r2SCAN+rVV10 predicts that a neutral Sn atom on Si's site in clean Si(001)-2×1, calculated in a cell of four dimers (1.18 nm² cell) has a mean Sn-host bond distance (Sn in the 6th atomic layer) of 2.53 angstrom and a mean length of the Sn atom's bonds to the host (in the ninth atomic layer) of 2.53 Å.